Sr$_{6}$Ga$_{3}$O in Cmc2$_{1}$ by DFT (r2SCAN) -> volume per atom 34.9 Å3/atom